Computed values

Cd3Nb on amorphous ZrO2 by r2SCAN with HSE06 band edges (remark: a learned potential made the glass; doubtful) → barrier height Φ_Bp 4.10 eV
interface between Pb3Sn and amorphous SiO2 by r2SCAN with HSE06 band edges (remark: a learned potential made the glass; doubtful) → barrier height Φ_Bp 5.297 eV
interface between crystalline AlW and amorphous ZrO2, interfacial oxygen 7 nm⁻² by r2SCAN with HSE06 band edges (remark: a learned potential made the glass; doubtful) → barrier height Φ_Bp 3.882 eV
amorphous Nb0.9Sr0.1O2.35/GaN heterojunction by r2SCAN with hybrid band edges (remark: a learned potential made the glass) → barrier height for holes going from GaN to Nb0.9Sr0.1O2.35 1.32 eV
interface between Rh3Ru and amorphous HfO2 by r2SCAN with HSE06 band edges (remark: a learned potential made the glass; doubtful) → barrier height Φ_Bp 3.35 eV
largely disordered AuZr on amorphous ZrO2 with 7 O/nm² between them by r2SCAN with HSE06 band edges (remark: a learned potential made the glass; doubtful) → barrier height Φ_Bp 4.068 eV
interface between La3Mo and amorphous ZrO2 by r2SCAN with HSE06 band edges (remark: a learned potential made the glass; doubtful) → barrier height Φ_Bp 4.394 eV
interface between Cd and amorphous HfSiO4 by r2SCAN with HSE06 band edges (remark: a learned potential made the glass; doubtful) → barrier height Φ_Bp 4.742 eV
AlB2-type YSi2(10-10) contact to Bi4Si3O12(110) by r2SCAN+rVV10 with HSE06 band edges (remark: this method failed a lab check: a barrier's change between two metals on one substrate) → barrier height Φ_Bp 2.88 eV
interface between OsPt and amorphous ZrO2 by r2SCAN with HSE06 band edges (remark: a learned potential made the glass; doubtful) → barrier height Φ_Bp 3.11 eV
amorphous Zr0.9Si0.1O1.22N0.52/4H-SiC heterojunction by r2SCAN with hybrid band edges (remark: a learned potential made the glass) → barrier height for holes going from 4H-SiC to Zr0.9Si0.1O1.22N0.52 1.113 eV
interface between crystalline Cu and amorphous ZrO2 by r2SCAN with HSE06 band edges (remark: a learned potential made the glass; doubtful) → barrier height Φ_Bp 3.486 eV
interface between crystalline Mo3Ru and amorphous ZrO2 by r2SCAN with HSE06 band edges (remark: a learned potential made the glass; doubtful) → barrier height Φ_Bp 3.614 eV
Cd on amorphous ZrO2 by r2SCAN with HSE06 band edges (remark: a learned potential made the glass; doubtful) → barrier height Φ_Bp 4.114 eV
interface between crystalline IrPt and amorphous HfO2, interfacial oxygen 7 nm⁻² by r2SCAN with HSE06 band edges (remark: a learned potential made the glass; doubtful) → barrier height Φ_Bp 1.705 eV
VSe2 contact to single-layer PbI2 by r2SCAN+rVV10 with HSE06 band edges (remark: this method failed a lab check: a barrier's change between two contacts, against spectra) → barrier height Φ_Bp 1.618 eV
amorphous Al0.6Mg0.4O0.95N0.24 on 4H-SiC by r2SCAN with hybrid band edges (remark: a learned potential made the glass) → barrier height for holes going from 4H-SiC to Al0.6Mg0.4O0.95N0.24 1.833 eV
interface between crystalline IrRu and amorphous HfO2, interfacial oxygen 2 nm⁻² by r2SCAN with HSE06 band edges (remark: a learned potential made the glass; doubtful) → barrier height Φ_Bp 2.931 eV
crystalline Ir3Os on amorphous ZrO2 by r2SCAN with HSE06 band edges (remark: a learned potential made the glass; doubtful) → barrier height Φ_Bp 3.07 eV
interface between MoZn and amorphous SiO2 by r2SCAN with HSE06 band edges (remark: a learned potential made the glass; doubtful) → barrier height Φ_Bp 5.222 eV
amorphous Be0.4Mg0.6O/GaN heterojunction by r2SCAN with hybrid band edges (remark: a learned potential made the glass) → barrier height for holes going from GaN to Be0.4Mg0.6O 1.748 eV
crystalline TaAlC2 on amorphous Al2O3 by r2SCAN with HSE06 band edges (remark: a learned potential made the glass; doubtful) → barrier height Φ_Bp 3.815 eV
crystalline HfN on amorphous HfSiO4 with 7 O/nm² between them by r2SCAN with HSE06 band edges (remark: a learned potential made the glass; doubtful) → barrier height Φ_Bp 4.358 eV
amorphous Ge0.9La0.1O1.42N0.35 on GaN by r2SCAN with hybrid band edges (remark: a learned potential made the glass) → barrier height for holes going from GaN to Ge0.9La0.1O1.42N0.35 1.014 eV